| Formula | System | Method | Remark | Vertical ionization energy [eV] | Adiabatic ionization energy [eV] | Vertical electron affinity [eV] | Adiabatic electron affinity (the anion is in loosely held pieces) [eV] | Anion vertical detachment energy (the anion is in loosely held pieces) [eV] |
|---|---|---|---|---|---|---|---|---|
| gaseous CoCl2(NH3) | name: amminedichlorocobalt | PBE0-D3(BJ)//ωB97X-D3(BJ) | not checked against measurements | 9.27 | 9.03 | 1.19 | 1.53 | 2.71 |